Calculated properties

unsupported (111) thin film of fluorite-structured CeO2 (Fm-3m) with 5 cation layers, exchange of one O for 2 F on both faces, 1 per face per 51 Å² cell by one-shot HSE06 on r2SCAN+rVV10 orbitals and geometries (remark: not checked against measurements; one-shot gaps come out too wide in this compound; the k-mesh can miss a band edge) => electron affinity referenced to the mean vacuum level of the two surfaces 3.90 eV, calculated band gap E_g (counting any surface states) 4.4 eV
Si0.75Ge0.25(001)/SiO2 interface with Si0.75Ge0.25 pseudomorphically strained to Si, Si dangling bond (backed by two Si and one Ge, a model of the Pb1 centre) near the interface, 1.0 Å into the Si0.75Ge0.25 from interface 1, total charge 0, reaction: Si-H + H′2 → Si-H′ + HH′ by RPBE + transition-state theory with a kT/h prefactor (remark: one path at one site in one model; the same calculation in HSE06 missed its lab check) => log10(k_forward [s⁻¹]), ZPE included, at 125 °C -17.6, log10(k_forward [s⁻¹]), ZPE included, at 400 °C -4.9, log10 of the backward rate constant in s⁻¹, including ZPE correction, at 125 °C -21.7, log10 of the backward rate constant in s⁻¹, including ZPE correction, at 400 °C -7.3
dimer-reconstructed (100) face of Si0.5Ge0.5 with OH bound to each dimer's silicon atom and H to its germanium partner, alternating sides along the row, etch step (*Ge)2(*GeH)Si(OH) + HF(g) + HF(g) → (*Ge)2(*GeH)SiF + HF(g) + H2O(g) (HF replacing OH, with a second HF as the proton's relay), site: Si, initial bonds: O 1.66 Å, Ge 2.39 Å, Ge 2.39 Å, Ge 2.46 Å, bond broken: 1.66 Å, cell area: 1.22 nm² by transition-state theory on rev-vdW-DF2//r2SCAN+rVV10 (remark: r2SCAN+rVV10 missed its lab check on barriers; one random arrangement of the alloy) => log10 of the elementary-step rate constant in s⁻¹ from the adsorbed state at T = 25 °C 0.1, log10 of the elementary-step rate constant in s⁻¹ from the adsorbed state at T = 250 °C 5.0, log10 of the elementary-step rate constant in s⁻¹ from the adsorbed state at T = 600 °C 7.6
displacement of 2 H2O from [BiF(H2O)7]²⁺ by F⁻ to yield [BiF2(H2O)5]⁺ in water by LC-ωPBE-D3(BJ)/SMD//B3LYP-D4 with no outer waters (remark: the same calculation in ωB97M-V/SMD missed its lab check; the method's mean absolute error on like measurements is 8.8 log units) => log K for binding at 25 °C 19.7
the reaction SiH2N(CH3)2* → N(CH3)2* + SiH2* on Si-terminated tetragonal WSi2(112) by rev-vdW-DF2 (remark: this method missed its lab check) => forward activation barrier from the adsorbed reactant 0.43 eV
CCHCH2CHCCH2CH2CHO adsorbed on Ru(0001) by RPBE//rev-vdW-DF2 (remark: the same calculation in rev-vdW-DF2 missed its lab check) => E_form (ref. CH4(g), H2O(g), H2(g)) 10.08 eV
the gas-phase reaction NbCl5(NMe3) → NbCl5 + NMe3 by ωB97M-V//PBE0-D3(BJ) (remark: not checked against measurements) => bond dissociation enthalpy at 298 K 93.4 kJ/mol, G(products) − G(reactants) at 298 K and 1 bar 39 kJ/mol, G(products) − G(reactants) at 500 K and 1 bar 1 kJ/mol, G(products) − G(reactants) at 700 K and 1 bar -35 kJ/mol
In2O3 in the amorphous state, O atom (of a hydroxyl; neighbours In at 2.20 Å (which has 5 O), In at 2.24 Å (6 O), In at 2.35 Å (6 O); H at 0.990 Å; 0.99 Å from the defect) at interstitial H (charge -1; as a hydroxyl; nearest metals In at 2.6 Å, In at 2.7 Å, In at 2.8 Å, In at 2.9 Å and In at 3.0 Å) by r²SCAN (remark: such values missed their lab check; a learned potential made the glass; metals trap two of the electrons, and in HSE06 such forms are almost never as stable as charge +1; includes a lasting rearrangement of the glass) => ¹⁷O quadrupole coupling C_Q (eQV_zz/h) -4.68 MHz, quadrupolar asymmetry parameter η_Q 0.44
amorphous In-Zn-O with In:Zn = 1:3, O atom (bonded to 1 In and 3 Zn; 3.42 Å from the defect) at interstitial H (charge -1; as a hydroxyl; nearest metals Zn at 2.0 Å, Zn at 2.2 Å, Zn at 2.6 Å, In at 2.6 Å and Zn at 2.7 Å) by r²SCAN (remark: not checked against measurements; a learned potential made the glass; it may ionize in a larger cell; metals trap two of the electrons, and in HSE06 such forms are almost never as stable as charge +1; without the cell's charged background, about 0.2 eV higher per unit of positive charge; with the core hole its sign may differ) => O 1s binding energy shift in the initial-state approximation, relative to the O mean in the pristine film -0.31 eV, initial-state contribution to the O 1s binding energy shift, referenced to the same atom with no defect present -0.28 eV
aqueous conversion of [MnF3(H2O)3]⁻ (distorted octahedral, sextet) to [MnF3(H2O)]⁻ (tetrahedral, sextet), water gained or lost referenced to the liquid by PBE0-D3(BJ)/SMD//B3LYP-D4 with no outer waters (remark: not checked against measurements) => Gibbs energy change under standard-state conditions at 25 °C -21.5 kJ/mol
reaction 1/3 Ru(s) + RuH2(PF3)4(g) → 2/3 Ru2P(s) + 10/3 PF3(g) + 2 HF(g) by r2SCAN+rVV10//rev-vdW-DF2 (remark: this method missed its lab check, putting depositions too far uphill) => reaction energy without zero-point or thermal corrections 3.14 eV, reaction free energy at 200 °C with each gas at 1 bar -0.15 eV, reaction free energy at 300 °C with each gas at 1 bar -0.80 eV, reaction free energy at 400 °C with each gas at 1 bar -1.44 eV
m-Hf0.5Zr0.5O2 (space group P21/c) with substitutional La at 3.12% and Al at 3.12% of cation sites plus charge-compensating vacancies at 1.56% of O sites, zero external stress, random alloy modelled by one Hf15Zr15LaAlO63 SQS by LDA (remark: not checked against measurements) => short lattice constant of the pseudocubic cell 5.072 Å, middle pseudocubic lattice parameter 5.147 Å, maximum pseudocubic lattice parameter 5.242 Å
Ta in place of one Si atom 0.5 Å below the Si-terminated tetragonal MoSi2(112) surface by RPBE on rescaled rev-vdW-DF2 geometries (remark: the same calculation in rev-vdW-DF2 missed its lab check on pure metals) => substitutional formation energy E_form (Ta supplied by solid tantalum, Si removed to solid silicon) 1.22 eV, E_seg (vs. equivalent site 4.4 Å deep, negative when this site is preferred) -0.34 eV
splitting of cyclo[CH(O)CH2CH2CHCHCH] into cyclohexa-1,3-diene and atomic oxygen on rhodium (111) (all species adsorbed), chd: 1,3-cyclohexadiene by RPBE//rev-vdW-DF2 => forward activation barrier from the adsorbed reactant 0.72 eV
reaction chain-C6* → CCCCC* + C* on Co/Si-terminated CoSi(100), chain-C6: a chain of bare carbon atoms by rev-vdW-DF2 (remark: not checked against measurements; the surface itself rearranges) => reaction energy for separately adsorbed reactants and products 0.93 eV
short-circuited ZrN(111)/wz-Al0.75Sc0.25N(0001)/ZrN(111) heterostructure with each electrode terminated by its N plane, 8-cation-layer film, minority cations ordered in zigzag chains, rocksalt ZrN electrodes strained to the film lattice, monodomain by PBEsol with a finer k-mesh on r2SCAN+rVV10 geometries (remark: the same calculation in r2SCAN+rVV10 missed its lab check; an electrode reconstructed; an interface reacted; includes any change in the interface's bonding) => ferroelectric modulation of the electron barrier height (polarisation away from minus towards the electrode) 0.50 eV
insertion reaction NbI5 + SiH2 → Nb(SiH2I)I4 in the gas phase by r2SCAN-D4//ωB97X-D3(BJ) (remark: the same calculation in ωB97M-V missed its lab check on transition metals' reaction enthalpies; the bond is only partly broken in the product) => enthalpy change from reactants to products at 298 K -244.2 kJ/mol
Co_5/WC(0001)-W (clean surface, W-terminated), energetically preferred 3D or upright adsorption geometry by r2SCAN+rVV10 => shortest Co-Co distance in the cluster 2.31 Å, shortest adsorbate–W(surface) distance 2.40 Å, net atomic charge summed over the cluster, Bader method -0.75 e, Hirshfeld-partitioned net spin moment on the supported cluster 9.7 μB, E_adh (vs. isolated cluster at its as-adsorbed geometry, positive if bound) 11.96 eV
SiO2 in the amorphous state, reaction Si-O + HCl → Si-Cl + H-O of one molecule with one Si-O bond, pre-reaction complex at one 1.63 Å bond chosen for a low-energy transition state, attacked Si bonded to 4 O, leaving O bonded to 2 Si, Si–O–Si angle 122° by r2SCAN+rVV10 (remark: a learned potential made the glass) => distance between the attacked Si and the leaving O 1.63 Å, Si–Cl distance (attacked atom to the molecule's Cl) 4.09 Å, r(Cl_mol···H_transferred) 1.29 Å, O(leaving)–H(transferred) distance 3.20 Å
perovskite cell of 8 SrTiO3 units with 1 of its titanium atoms replaced by silicon, fully relaxed, space group R-3 by r2SCAN+rVV10 (remark: not checked against measurements) => ECN of Ti 5.9, maximum Ti displacement from the ideal position 0.00 Å, average bond length at the Si sites 1.839 Å, smallest nearest-neighbor distance around Si 1.839 Å, ECN of Si 6, maximum Si displacement from the ideal position 0.00 Å
gas-phase reaction AlH2(OMe) → AlH2 + OMe by PBE0-D3(BJ) => length of the Al-O bond to the dissociating ligand before dissociation 1.687 Å, total Wiberg-Mayer bond order to the dissociating ligand 0.83, k_rel (relaxed force constant) of the bond undergoing dissociation 405 N/m, sum of Bader atomic charges over the leaving ligand in the reactant -0.84 e, D_e to unrelaxed fragments 477 kJ/mol
pristine W(110), reaction C5H13O2Si* + H2O → C5H14O2Si + OH* at a full inhibitor layer of trimethoxy(propyl)silane (bound by Si(nPr)(OMe)3 → SiC5H13O2* + CH2O* + ½ H2; 2.0 per nm²), cell footprint 1.48 nm², gas pressure set to 10 Pa by transition-state theory on r2SCAN+rVV10 (remark: this method missed its lab check on layers' densities and losses; a higher saddle may lie on the way; the reference surface relaxed to a lower form) => Arrhenius E_a of the reaction from the adsorbed state at 250 °C 0.12 eV, log10 of the prefactor of the reaction from the adsorbed state in s⁻¹ at 250 °C 13.4, base-10 logarithm of the unimolecular rate constant from the adsorbed state in s⁻¹ at 250 °C 12.2, base-10 logarithm of the reactive sticking coefficient, 250 °C -3.0
cleavage of the Si–O bond by aqueous F⁻ in the Si(OH)3-OSi(OH)3 cluster model of SiO2, 2 extra explicit H2O, [etchant] = 1 M, associative pathway by DLPNO-CCSD(T)/CBS//B3LYP-D4 plus ωB97M-V/SMD solvation (remark: this method missed its lab check) => ΔG of the reactant complex vs. separated reactants (25 °C) -17.6 kJ/mol, Gibbs energy of activation Δ‡G for TS1 measured from the isolated reactants (formation of the Si-F bond, 25 °C) 16.0 kJ/mol, free energy of the adduct intermediate relative to the isolated reactants at 25 °C -7.4 kJ/mol, ΔG‡(TS2) with respect to the separated reactants for Si–O bond scission at 25 °C 36.3 kJ/mol, free energy of the product complex with respect to the isolated reactants at 25 °C 10.0 kJ/mol
wz-ZnO with a cation-site Mg concentration of 16.7%, (0001) film, -2% biaxial strain, one Zn40Mg8O48 SQS, single-domain by LDA (remark: the same calculation in r2SCAN+rVV10 missed its lab check) => clamped-film piezoelectric coefficient d33,f along the film normal 4.17 pm/V
product complex of the gas-phase ligand exchange Pt(MeCp)(CH3)3 + AlH3 → PtH(MeCp)(CH3)2 + AlH2(CH3), multiplicity: singlet by PW6B95-D3(BJ)//ωB97X-D3(BJ) (remark: not checked against measurements) => enthalpy relative to the separated reactants at 298 K -117.0 kJ/mol
initially clean RuAl(110) after adsorption of 12.0 H atoms per nm², in-plane supercell area: 1.00 nm2 by r2SCAN+rVV10 (remark: r2SCAN+rVV10's magnetism here may be an artefact) => mean Bader charge before modification of surface Ru bonded to 2 H of the added atoms -1.83 e, mean QTAIM (Bader) atomic charge of surface Ru in the modified surface, 2 added H attached -1.49 e, avg. Ru-Al back bond length, surface before modification, intact bonds, surface Ru with 2 added H 2.577 Å, average length of the unbroken Ru–Al back bonds after surface modification, for surface Ru atoms with 2 added H attached 2.596 Å
bare TiN(100), C atom (bonded to 2 H, C and Al; one of 2 alike) of intact adsorbed AlEt3, coverage 0.86 per nm² by RPBE ΔSCF on r2SCAN+rVV10 geometries (remark: its lab check passed, but had no case like this; the hole is probably overscreened in this small cell) => C 1s XPS peak position on a Fermi-referenced binding-energy scale calibrated with one measured line 284.52 eV
freestanding (011)-oriented ZrO2 thin film 8 cation layers thick, cut from the ferroelectric orthorhombic Pca2_1 phase, c as the polar axis, uptake of 1 NH3 per surface in a 38 Å² cell by LDA on r2SCAN+rVV10 geometries (remark: not checked against measurements; includes the effect of the field from its faces' net charge; it may have no barrier to the lower form; rough, as the bare film leaves this phase; only metastable) => mean NH3 uptake energy per molecule, relative to the adsorbate-free film (negative if downhill) -0.587 eV
AlCl3 on anatase TiO2(101) after fluorination to 5.2 terminal and 5.2 bridging F per nm², 0.86 intact molecules per nm² by RPA+rSE@PBEsol//r2SCAN+rVV10 (remark: not checked against measurements; counts from the monomer, though the vapour can be largely dimers) => E_ad (negative values indicate attraction to the surface) -1.02 eV
Cu2Al3 in P-3m1, interstitial O by PBEsol + defect scattering theory (remark: not checked against measurements) => isotropic average of the dilute-limit defect resistivity per at.% 17.8 μΩ cm per at.%
cleavage by HF2⁻ in water of the Si–N bond of a corner SiF-NH unit in the silicon nitride cage cluster Si4(NH)6 with its remaining corners capped by H, 3 extra explicit H2O, [etchant] = 1 M, associative pathway by ωB97M-V/C-PCM//B3LYP-D4 (remark: this method missed its lab check; ωB97M-V's Si-N barriers are far below those from measured etch rates) => Gibbs free energy barrier at 25 °C (largest rise from the reactants or any preceding minimum) 50.2 kJ/mol, log10 k (Eyring, per bond, k in s⁻¹, 25 °C, 1 M etchant) 4.0
gaseous TaCl4(dmp)⁻, doublet, anion of: tetrachloro(3-dimethylaminopropyl)tantalum by ωB97X-D3(BJ) => charge on the Ta atom from Hirshfeld population analysis (HPA) 0.43 e, least positive Hirshfeld partial charge among the chlorine atoms -0.32 e, maximum Hirshfeld atomic charge q_max(Cl) -0.27 e, Hirshfeld charge on the 3-dimethylaminopropyl ligand -0.24 e, Hirshfeld atomic spin population of tantalum 0.78, lowest spin population on an individual chlorine atom from Hirshfeld analysis 0.00